DFT results

Pt$_{2}$SeTe$_{3}$ in Pmc2$_{1}$ was studied in PBEsol, where its N(E) within ~0.4 eV of E$_{F}$ equals 0.389 states/eV per atom and its mixing energy relative to PtTe$_{2}$ and PtSe$_{2}$ in the Pnma structure equals -4.995 meV per atom.
A chlorine atom occupying a sulfur lattice site (ClS) (site 5 of 5) in S$_{5}$SeSn$_{4}$Te$_{2}$ in Pm (1 out of 10) was studied in r2SCAN+SOC, where its N(E) within ~0.4 eV of E$_{F}$ equals 0.242 states/eV per atom.